V2Pd9Sn (P4/mmm)
functional: DFT-r2SCAN
magnetic moment: 0.00 μ_B/atom

Cr3C2 (Cmcm)
functional: DFT-r2SCAN
magnetic moment: 0.00 μ_B/atom

Rb2CuBr3Cl (Immm)
functional: r²SCAN+U+rVV10
magnetic moment: 0.14 μ_B/atom

C11H7Co2N3O7 (P-1)
functional: r²SCAN+rVV10
magnetic moment: 0.10 μ_B/atom

Rh2CrAl (Fm-3m)
functional: DFT-r2SCAN
magnetic moment: 0.00 μ_B/atom

Ni4Rh7Ir (P-1)
functional: DFT-r2SCAN
magnetic moment: 0.56 μ_B/atom

SrPdVO5 (P-1)
functional: DFT-r2SCAN
magnetic moment: 0.00 μ_B/atom

EuAcAl3O7 (P21)
functional: DFT-r2SCAN
magnetic moment: 0.58 μ_B/atom

SrSc4 (I4/mmm)
functional: DFT-r2SCAN
magnetic moment: 0.00 μ_B/atom

Ba6AsSe3S2 (C2/m)
functional: r²SCAN+rVV10
magnetic moment: 0.00 μ_B/atom

Cr(NH3)F3 (Aem2)
functional: r²SCAN+U+rVV10
magnetic moment: 0.00 μ_B/atom

Sr2FeAsO6 (Fm-3m)
functional: r²SCAN+U
magnetic moment: 0.00 μ_B/atom

Sc2CoAgGa4 (Amm2)
functional: DFT-r2SCAN
magnetic moment: 0.00 μ_B/atom

HfV6Ga6 (Immm)
functional: DFT-r2SCAN
magnetic moment: 0.06 μ_B/atom

Y6CP2 (P2_1/c)
functional: DFT-r2SCAN
magnetic moment: 0.22 μ_B/atom

Sr4LaMg5 (P4/mmm)
functional: DFT-r2SCAN
magnetic moment: 0.03 μ_B/atom

Y2Zn3 (Cmcm)
functional: DFT-r2SCAN
magnetic moment: 0.08 μ_B/atom

NaGdMgWO6 (P21)
functional: DFT-r2SCAN
magnetic moment: 0.00 μ_B/atom

MgRhPd14 (Amm2)
functional: DFT-r2SCAN
magnetic moment: 0.37 μ_B/atom

Li2CeCoF8 (Cmmm)
functional: r²SCAN+U
magnetic moment: 0.25 μ_B/atom

Ra2CrF6 (Cmce)
functional: r²SCAN+U
magnetic moment: 0.44 μ_B/atom

Sc2CoRu (Fm-3m)
functional: DFT-r2SCAN
magnetic moment: 0.00 μ_B/atom

CoTa3S6 (P6_322)
functional: DFT-r2SCAN
magnetic moment: 0.00 μ_B/atom

HfMoMn4 (F-43m)
functional: DFT-r2SCAN
magnetic moment: 0.00 μ_B/atom

Sc3ZrRh (C2/m)
functional: DFT-r2SCAN
magnetic moment: 0.08 μ_B/atom

TlCaVBr6 (C2/c)
functional: r²SCAN+U+rVV10
magnetic moment: 0.22 μ_B/atom

K2TaCl6 (I4/mmm)
functional: r²SCAN+rVV10
magnetic moment: 0.00 μ_B/atom

Ce3PuO8 (Cmmm)
functional: DFT-r2SCAN
magnetic moment: 0.33 μ_B/atom

NaTlNpCl6 (P-31c)
functional: r²SCAN+U
magnetic moment: 0.33 μ_B/atom

Ni5Rh4Ir (C2/m)
functional: DFT-r2SCAN
magnetic moment: 0.72 μ_B/atom

Ti2Ge (P-62m)
functional: DFT-r2SCAN
magnetic moment: 0.00 μ_B/atom

ScMnGe2 (Immm)
functional: DFT-r2SCAN
magnetic moment: 0.80 μ_B/atom